Computed values

Zn₄SeS₃ in P-43m, no. 215, Pd-on-Zn substitution (Pd_Zn), chemically ordered alloy; DD-RSH-CAM; distance from the Pd atom to its nearest neighbour, S (charge -2) 2.38 Å; displacement of the Pd atom from the lattice site (charge -2) 0.87 Å